First-principles data

| Compound | System | Method | Remark | Transition level below conduction band (+1/0) [eV] | Transition level below conduction band (0/-1) [eV] | Transition level above valence band (+1/0) [eV] | Transition level above valence band (0/-1) [eV] |
|---|---|---|---|---|---|---|---|
| substitutional nitrogen impurity (N_O) in low-density (5.53 g cm⁻³) amorphous InGaZnO4 | O position, pre-defect bond distances (Å): 1.82 (Zn), 1.90 (Ga), 2.21 (In), 2.49 (In) | DFT-HSE06 | a learned potential made the glass; not checked against measurements, and a related check on crystals missed; a single hole may be bound too weakly; one site in one model | 1.77 | 1.20 | 0.63 | 1.20 |